{"compound": "La6O12Tc", "space_group": "R-3, rhombohedral", "method": "DFT (r2SCAN)", "magnetisation [T]": 0.038}
{"compound": "Ca3Hf2N6Ta", "space_group": "C2/m, monoclinic", "method": "DFT (r2SCAN)", "mean Bader charge (Ca) [e]": 1.40, "mean Bader charge (Hf) [e]": 2.32, "mean Bader charge (Ta) [e]": 2.42, "mean Bader charge (N) [e]": -1.88}